With DFT (PBEsol), we obtain for the (1 0 0) surface plane of Hf₂N₂O (C2/m, no. 12) (4.4 Å slab) an ionization potential of 4.87 eV. With DFT (PBEsol), we obtain for hexagonal Pd₂Ge (P6̄2m, no. 189) a lattice constant a of 6.670 Å, a lattice constant c of 3.444 Å, a density of 10.72 g/cm³, a mean distance to the nearest neighbour of 2.520 Å and a mean distance from Ge to its 9 nearest neighbours of 2.583 Å. In the lab, it shows a = 6.673, c = 3.386 Å (Fe2P type) and a density of 10.69 g/cm³ (Fe2P type, X-ray density).